Calculated properties

1. SrAs2Se3S (space group P1), P1 configuration, 36% heteroatomic pairs: LDA (remark: doubtful: it includes the strain energy of another functional's geometry) energy relative to the P1 order with 54% unlike pairs 17.42 meV/atom